Computed values

According to HSE06, the Ge–La complex (Ge(Zr)–La(Zr)) in monoclinic ZrO₂ (No. 14) (charge 0, spin 1/2, about C1 symmetry, nucleus: Zr with 7 O at 2.06 to 2.21 Å, 2.18 Å from the atom with the most spin) (remark: a lower, rearranged state exists; the isotropic part is numerically unsure by about 3 MHz; the isotropic part lacks core polarization) has a ⁹¹Zr isotropic hyperfine coupling constant of 6.37 MHz.